DFT results

## triclinic Mo3O3Cl11 [P1, #1]
r²SCAN+U+rVV10 results
density: 2.92 g/cm³
energy above competing phases: 43 meV/atom